Calculated properties

| Crystal | Space group | System | Method | Remark | Lowest stable defect charge state [e] |
|---|---|---|---|---|---|
| alpha-GeTe | R3m | B on Ge's site | HSE06 | a charge may not be stable; this method missed its lab check | -1 |
| tungstenite (WS2) | P6_3/mmc | iodine dopant on a sulfur site (IS) | HSE06 | a charge may not be stable; this method missed its lab check | -1 |
| ordered Sc0.125Al0.875N | Cm | tantalum dopant on an aluminum site (TaAl), alloy with ordered site occupancy, 2a crystallographic site with 4 adjacent nitrogen atoms, 1.91 Å away on average | r2SCAN with HSE06 band edges | a charge may not be stable | -2 |
| alpha-quartz GeO2 | - | ruthenium dopant on a germanium site (RuGe) | r2SCAN with HSE06 band edges | - | -2 |
| ZnSe | - | interstitial silicon atom (Si_i) | HSE06 | a lower state may be missing; this method missed its lab check | 0.00 |
| Al7BN8 | Cm | Y on B's site, an ordered alloy | r2SCAN with HSE06 band edges | the carriers may be the host's own; a further charge may be stable | 0.00 |
| Si2ON2 | Cmc2_1 | lead dopant on a silicon site (PbSi) | r2SCAN with HSE06 band edges | a charge may not be stable; a further charge may be stable; the carriers may be the host's own | -4 |
| alpha-Ga2O3 | - | interstitial chlorine atom (Cl_i) | DD-RSH-CAM | a lower state may be missing; the guest may have taken a host atom's site; a further charge may be stable; this method missed its lab check | -1 |
| hexagonal La2O3 | P-3m1 | interstitial Ni | HSE06 | a lower state may be missing; a further charge may be stable; this method missed its lab check | -2 |
| α-quartz SiO2 | P3_221 | interstitial nitrogen atom (N_i) | DD-RSH-CAM | a lower state may be missing; a further charge may be stable; this method missed its lab check | -3 |
| 2H-MoS2 | P63/mmc | Be on Mo's site | DD-RSH-CAM | a charge may not be stable; a further charge may be stable | -2 |
| B-Ta2O5 | C2/c | Ir on Ta's site | r2SCAN with HSE06 band edges | - | -2 |
| cristobalite-like GeSe2 | I-42d | interstitial carbon atom (C_i) | HSE06 | a lower state may be missing; a charge may not be stable; a further charge may be stable; this method missed its lab check | -2 |
| cubic SrTiO3 | - | iron dopant on a titanium site (FeTi) | HSE06 | a further charge may be stable; this method missed its lab check | -2 |
| ordered InAs0.25P0.75 | P-43m | interstitial boron atom (B_i), atomically ordered alloy | r2SCAN+rVV10 with HSE06 band edges | a lower state may be missing; a further charge may be stable | 0.00 |
| ordered Hf0.5Zr0.5O2 | P-1 | interstitial fluorine atom (F_i), atomically ordered alloy | r2SCAN with HSE06 band edges | a lower state may be missing | -1 |